[r²SCAN shifted to the HSE06 gap] BaSrZn2O2Te2 in P3m1: no(589 nm) = 2.57, refractive index along the c axis at 589 nm = 2.28
[r2SCAN] titanium ruthenium arsenide (TiRuAs) in P6̄2m: absorption cross section per particle volume (C_abs/V) for a small sphere immersed in water, 400 to 700 nm = 11 μm²/μm³, absorption cross section per particle volume (C_abs/V) for a small sphere immersed in water, 700 to 1350 nm = 3.9 μm²/μm³
[r2SCAN] Hf-Ti-In compound HfTi₄In in Cmmm: width of the photon-energy range with hyperbolic dispersion = 0.00 eV, average imaginary part of the interband relative permittivity (800–2500 nm) = 41
[r2SCAN] La6RuSn2 in P-62m: electronic density of states at the Fermi level N(EF) = 1.11 per eV per atom
[r2SCAN] Cs2CaPd3F12 in R-3m: size of the Ca NMR quadrupolar coupling CQ = 3.84 MHz, highest Ca NQR frequency = 0.821 MHz
[r2SCAN] Ni-Pt-Ag compound NiPt₄Ag in P4/mmm (remark: metallic, and in good metals electrons carry most of the heat): K/G = 2.88, longitudinal wave velocity = 4.26 km/s, speed of sound (transverse waves) = 2.07 km/s, average sound speed v_avg = 2.33 km/s, Debye temperature θD = 282 K, minimum lattice thermal conductivity = 0.77 W/mK
[r²SCAN+U] α-Mn₂GeO₄: elastic tensor component C44 = 43.2 GPa, elastic tensor component C55 = 49.5 GPa, elastic tensor component C66 = 34.9 GPa
[r2SCAN] thorium aluminum carbide (Th₂Al₂C₃) in Pnnm: ε2^inter(3 eV) = 16, ε2^inter(5 eV) = 9.0
[r2SCAN] TeSeO₄ in Cc: energy separation ΔE to the next valence band = 0.17 eV
[r²SCAN+rVV10] C₂₀H₃₂Cl₉In₃P₄ in P1: effective mass of electrons at an angle of 5° to the crystallographic b axis = 2.7 m0, me* (19° from [101]) = 9.3 m0, me* (19° from [101̄]) = 11 m0
[r2SCAN] calcium molybdenum nitride (Ca₂MoN₃) in C2/c: nearest-neighbour bond length d(Mo–N) = 1.84 Å, nearest-neighbour bond length d(Ca–N) = 2.40 Å
[r²SCAN+U] Mg2CoV2O8 in Cmce: electron effective mass m* = 5.70 m0